Simulation summary

[LDA] CuPdLa2Ge2 (#187), (11-20)-oriented surface, 6.4 Å thick layer: near-Fermi-level density of states (DOS, window half-width ≈ 0.2 eV) = 0.823 states/eV per atom
[r2SCAN+rVV10] RhNiP (P4/nmm), (100) surface, 5.2 Å film: near-Fermi-level density of states (DOS, window half-width ≈ 0.2 eV) = 0.507 states/eV per atom
[SG4] PdLaP (#194): near-Fermi-level density of states (DOS, window half-width ≈ 0.2 eV) = 0.362 states/eV per atom
[HISS] TaHfS2Se2 (#12): near-Fermi-level density of states (DOS, window half-width ≈ 0.2 eV) = 0.292 states/eV per atom
[PBEsol] ScGaAl, (001) film, about 8 Å thick (on the ordered crystal's own axes), with In for the outermost Ga: near-Fermi-level density of states (DOS, window half-width ≈ 0.2 eV) = 0.637 states/eV per atom
[r2SCAN] Ir2Cr (#189), (10-10)-oriented surface, 18.5 Å thick layer: near-Fermi-level density of states (DOS, window half-width ≈ 0.2 eV) = 0.913 states/eV per atom, spin polarization near EF = 20.74 %, largest on-site spin moment = 3.204 μB
[HISS] V5Mo3 (P4/mmm): near-Fermi-level density of states (DOS, window half-width ≈ 0.2 eV) = 0.883 states/eV per atom
[PBEsol+D3] GaAgTe2 (#160): near-Fermi-level density of states (DOS, window half-width ≈ 0.2 eV) = 0.258 states/eV per atom, average Fermi velocity = 3.394 10⁵ m/s
[LDA] Mo5W6Nb (#71), (001)-oriented surface, 6.7 Å thick layer: near-Fermi-level density of states (DOS, window half-width ≈ 0.2 eV) = 0.979 states/eV per atom
[HSE06] Ag2Au3 (#83), (110)-oriented surface, 9.0 Å thick layer (remark: doubtful): near-Fermi-level density of states (DOS, window half-width ≈ 0.2 eV) = 0.278 states/eV per atom
[r2SCAN+SOC] CuPtNb (#187), (11-20)-oriented surface, 8.6 Å thick layer: near-Fermi-level density of states (DOS, window half-width ≈ 0.2 eV) = 0.820 states/eV per atom
[vdW-DF-cx] ordered LaP0.8Sb0.2 (#12), (100)-oriented surface, 18.6 Å thick layer: near-Fermi-level density of states (DOS, window half-width ≈ 0.2 eV) = 0.223 states/eV per atom
[HSE06] Ta4N5, (100) thin film, approx. thickness 14 Å, C instead of the outermost N: near-Fermi-level density of states (DOS, window half-width ≈ 0.2 eV) = 0.210 states/eV per atom
[PBEsol] CaYPt2 (P4/mmm), (110) surface, 4.9 Å film: near-Fermi-level density of states (DOS, window half-width ≈ 0.2 eV) = 0.506 states/eV per atom
[HSEsol] Cu2PdTi2 (#129), (110)-oriented surface, 4.5 Å thick layer: near-Fermi-level density of states (DOS, window half-width ≈ 0.2 eV) = 0.557 states/eV per atom
[HSE06] Pt, (111)-oriented surface, 9.0 Å thick layer: near-Fermi-level density of states (DOS, window half-width ≈ 0.2 eV) = 1.211 states/eV per atom
[optB86b-vdW] Mg2Ga (P63/mmc), (0001) surface, 14.4 Å film: near-Fermi-level density of states (DOS, window half-width ≈ 0.2 eV) = 0.395 states/eV per atom
[vdW-DF3-opt2] LaCa4 (#166), (11-20)-oriented surface, 7.6 Å thick layer: near-Fermi-level density of states (DOS, window half-width ≈ 0.2 eV) = 1.415 states/eV per atom
[PBEsol] AgNiZr4 (#124), (101)-oriented surface, 8.2 Å thick layer: near-Fermi-level density of states (DOS, window half-width ≈ 0.2 eV) = 1.270 states/eV per atom
[LDA] MnS5F (#1): near-Fermi-level density of states (DOS, window half-width ≈ 0.2 eV) = 0.326 states/eV per atom, spin polarization near EF = 21.72 %, largest on-site spin moment = 3.994 μB
[PBEsol] IrBa (#166), (11-20)-oriented surface, 4.4 Å thick layer (remark: doubtful): near-Fermi-level density of states (DOS, window half-width ≈ 0.2 eV) = 0.522 states/eV per atom
[HSE06] V2MoFe (Fm-3m): near-Fermi-level density of states (DOS, window half-width ≈ 0.2 eV) = 0.243 states/eV per atom
[LDA] BaYIn2 (P4/mmm), (110) surface, 5.5 Å film: near-Fermi-level density of states (DOS, window half-width ≈ 0.2 eV) = 0.970 states/eV per atom
[WC] L10 CuAu (#123), (101)-oriented surface, 15.5 Å thick layer (remark: doubtful): near-Fermi-level density of states (DOS, window half-width ≈ 0.2 eV) = 0.291 states/eV per atom
[WC] FePtO2 (#166): near-Fermi-level density of states (DOS, window half-width ≈ 0.2 eV) = 0.925 states/eV per atom, average Fermi velocity = 2.757 10⁵ m/s, spin polarization near EF = -15.39 %, largest on-site spin moment = 3.275 μB
[PBEsol] SnIn (#59): near-Fermi-level density of states (DOS, window half-width ≈ 0.2 eV) = 0.460 states/eV per atom, average Fermi velocity = 10.96 10⁵ m/s
[HSE06] PdFeSb4 (#14), (001)-oriented surface, 12.8 Å thick layer: near-Fermi-level density of states (DOS, window half-width ≈ 0.2 eV) = 0.365 states/eV per atom
[PBEsol] Cr4Mo3 (#139), (110)-oriented surface, 4.2 Å thick layer: near-Fermi-level density of states (DOS, window half-width ≈ 0.2 eV) = 1.265 states/eV per atom
[PBEsol] GaAg2SrS4, (100) thin film, roughly 10 angstroms thick, using the ordered phase's crystallographic axes, outermost sulfur atoms replaced by tellurium: near-Fermi-level density of states (DOS, window half-width ≈ 0.2 eV) = 0.521 states/eV per atom
[TASK] Zr3Ti3SiAs2 (P-62m), (10-10) surface, 12.0 Å film: near-Fermi-level density of states (DOS, window half-width ≈ 0.2 eV) = 0.762 states/eV per atom
[HSE06] Cu6Y2Ca (#191), (10-10)-oriented surface, 6.3 Å thick layer (remark: doubtful): near-Fermi-level density of states (DOS, window half-width ≈ 0.2 eV) = 0.589 states/eV per atom
[optB88-vdW] PdRuP (#216), (110)-oriented surface, 3.9 Å thick layer: near-Fermi-level density of states (DOS, window half-width ≈ 0.2 eV) = 1.216 states/eV per atom